First-principles data

We ran r2SCAN+rVV10 on a substrate-free Hf0.5Zr0.5O2 film with a thickness of 8 cation layers, cut parallel to the (011) plane of the polar Pca21 crystal (polar direction c, Hf/Zr/Hf/Zr plane sequence, each surface loses 1 O and gains as many NH per 37 Å² cell) (remark: not checked against measurements; it may have no barrier to the lower form; sensitive to the arrangement of H; only metastable; the k-mesh can miss a band edge) and found that its ionization potential of the positively poled surface is 5.08 eV, its ionisation potential at the negatively polarised face is 6.21 eV, its EA (positive polar face) is 1.92 eV, its Eea (negatively polarised face) is 3.05 eV and its computed VBM–CBM gap (counting any surface states) is 3.16 eV.